Calculations on Lu2MgTiO6 [Cm] with r2SCANh yield a computed smallest direct gap of 3.15 eV, a crystallographic density Dx of 7.11 g/cm³ and an E_hull (compound itself excluded from the hull) of 29 meV per atom. With DFT (r2SCAN), we obtain for TaMoO4 [I41md] a computed smallest direct gap of 0.62 eV. Calculations on CoFe3O6 [P-1] with hybrid DFT (HSE06) yield a computed smallest direct gap of 2.57 eV, a crystallographic density Dx of 4.91 g/cm³ and an E_hull (compound itself excluded from the hull) of 51 meV per atom. Calculations on Pt4S3Br2 [I-4m2] with HSE06+D3 yield a computed smallest direct gap of 2.17 eV, a crystallographic density Dx of 9.44 g/cm³ and an E_hull (compound itself excluded from the hull) of 4 meV per atom. Calculations on K2MnO4 [C2/m] with r2SCAN+U+rVV10 yield a computed smallest direct gap of 0.55 eV. Calculations on Sr5Co2Fe2O11 [Immm] with r2SCAN+U yield a computed smallest direct gap of 1.47 eV. With DFT (r2SCAN), we obtain for YCu3Ga4O12 [Im-3] a computed smallest direct gap of 1.72 eV. Calculations on RbAlF4 [P4/mmm] with DFT (r2SCAN) yield a computed smallest direct gap of 6.61 eV.